Computed values

P4/mbm V3B2(100) on I-42d ZnSnAs2(100) was studied in r2SCAN+rVV10 (remark: this method failed a lab check: work of separation), where its interface separation energy equals 2.95 J m⁻².
lanthanum scandate (100) on top of Na2PtO2(001) was studied in r2SCAN+rVV10, where its interface separation energy equals 0.916 J m⁻², its shortest interatomic distance across the interface equals 2.23 angstrom and its interface dipole equals 1.20 eV.
potassium chloride (110) on top of Ga2AsP(112) [zincblende (110)] was studied in r2SCAN+rVV10, where its interface separation energy equals 0.306 J m⁻², its shortest interatomic distance across the interface equals 2.32 angstrom and its interface dipole equals -1.14 eV.
Within r2SCAN meta-GGA, Hf2Zr2Ti (Cmcm, orthorhombic) is found to have a net magnetization of 0.0 μB per atom.